Task: estimate the GGA-PBE result for a neutral vacant oxygen site (VO) (6-fold site) in KBa3Ru2O9 (potassium barium ruthenium oxide) (space group #194) (30-site supercell) (remark: doubtful: the moment doesn't fit the electron count, so bands are partly filled on this k-mesh).
Answer: total magnetic moment per cell 8.665 μ_B and highest spin magnetic moment among all atomic sites 1.178 μ_B

Q: What does GGA-PBE give for B substituting for Zn (site 3 of 3) in CoZn3O4 (space group Pm) (1 in 12)?
A: The total magnetic moment per cell is 0.000 μ_B and the highest spin magnetic moment among all atomic sites is 2.377 μ_B.

Q: What does GGA-PBEsol give for strontium replacing potassium (SrK) (14-fold site) in glaserite-type K3NaCr2O8 (1/6 substitution)?
A: The total magnetic moment per cell is 1 μ_B and the highest spin magnetic moment among all atomic sites is 0.538 μ_B.

Q: What does r²SCAN give for antimony replacing tin (SbSn) in rhombohedral K2Sn2O3 (space group #166) (1/8 substitution) (remark: doubtful)?
A: The total magnetic moment per cell is 0.250 μ_B and the highest spin magnetic moment among all atomic sites is 0.035 μ_B.